Calculated properties

Crystal, Symmetry, Case, Method, Result
β-TeO2, -, "two-dimensional (2D) nanosheet, 2 layers thick", PBEsol+D3(BJ), mean electron mass 0.49 m_e
orthorhombic Pt2GeSi, "Pmn2_1, no. 31", "(100)-oriented surface, d_slab = 7.3 Å", DFT-PBEsol, work function 4.9 eV
cubic MgZn3O4, "P-43m, no. 215", -, rigid-ion Morse (force field), bulk modulus 143 GPa
rhombohedral Sn2AsI, "R-3m, no. 166", "(11-20)-oriented surface, d_slab = 4.2 Å", DFT (LDA), electron affinity 3.9 eV
tetragonal Cs2SnBr5Cl, "I4mm, no. 107", -, PET-OMat-S (machine-learned potential), transverse speed of sound in a polycrystal 0.996 km/s; elastic Debye temperature 97.44 K
tetragonal Pd5InAs, "P4/mmm, no. 123", "Ga_As defect, substitution level 1/4", DFT-PBE, density of states within about 0.4 eV of the Fermi level 0.266 states/eV per atom
orthorhombic MgCdZn2O4, "Amm2, no. 38", "(010)-oriented surface, d_slab = 4.0 Å", DFT (LDA), work function 6.0 eV
monoclinic Nb3W3C5, "Cm, no. 8", -, DFT-PBE, density of states within about 0.4 eV of the Fermi level 0.404 states/eV per atom